| crystal | space group | case | theory | result |
|---|---|---|---|---|
| SnGe3S2Se2 | Pm | uniaxial strain ε = +2.4% along [010] | rev-vdW-DF2 | direction-averaged hole mass mh (harmonic mean) 0.530 m_0; elastic strain energy 2.135 meV/atom; axial stress under uniaxial loading (tensile positive) 1.231 GPa |
| scandium indium aluminum oxide Sc2InAlO6 | R3 | +2% biaxial strain parallel to (0001) | DFT (LDA) | direction-averaged hole mass mh (harmonic mean) 1.166 m_0 |